1. SrYF5 in C2/c: DD-r2SCANH with spin-orbit coupling excess of the least direct gap over the band gap by DD-r2SCANH 0.00 eV
2. elemental selenium in R-3: DD-r2SCANH with spin-orbit coupling excess of the least direct gap over the band gap by DD-r2SCANH 0.22 eV
3. CuAlTeS in I2_12_12_1: DD-r2SCANH with spin-orbit coupling excess of the least direct gap over the band gap by DD-r2SCANH 0.00 eV
4. Ag2ZrSe3 in C2/m: DD-r2SCANH with spin-orbit coupling excess of the least direct gap over the band gap by DD-r2SCANH 0.04 eV
5. rubidium aluminate in I-42d: DD-r2SCANH with spin-orbit coupling excess of the least direct gap over the band gap by DD-r2SCANH 0.00 eV
6. calcium ethanedioate in Pmna: DD-r2SCANH excess of the least direct gap over the band gap by DD-r2SCANH 0.07 eV
7. Rb4SeBr2 in I41/amd: DD-r2SCANH with spin-orbit coupling excess of the least direct gap over the band gap by DD-r2SCANH 0.02 eV
8. InSbSe3 in Pnma: DD-r2SCANH with spin-orbit coupling excess of the least direct gap over the band gap by DD-r2SCANH 0.17 eV
9. RbCu2VS4 in Ama2: DD-r2SCANH with spin-orbit coupling excess of the least direct gap over the band gap by DD-r2SCANH 0.10 eV
10. Tl2GeTeO6 in R3: DD-r2SCANH with spin-orbit coupling excess of the least direct gap over the band gap by DD-r2SCANH 0.18 eV
11. CuCd2GaSeS3 in Cm: DD-r2SCANH with spin-orbit coupling excess of the least direct gap over the band gap by DD-r2SCANH 0.00 eV
12. α-strontium metatantalate: DD-r2SCANH with spin-orbit coupling excess of the least direct gap over the band gap by DD-r2SCANH 0.00 eV
13. LiSb3O8 in P2_1/c: DD-r2SCANH with spin-orbit coupling excess of the least direct gap over the band gap by DD-r2SCANH 0.00 eV
14. pyrochlore cadmium pyrotantalate: DD-r2SCANH with spin-orbit coupling excess of the least direct gap over the band gap by DD-r2SCANH 0.40 eV
15. β-ZnP2 in P21/c: DD-r2SCANH with spin-orbit coupling excess of the least direct gap over the band gap by DD-r2SCANH 0.00 eV
16. KPbVO4 in Pnma: DD-r2SCANH with spin-orbit coupling excess of the least direct gap over the band gap by DD-r2SCANH 0.02 eV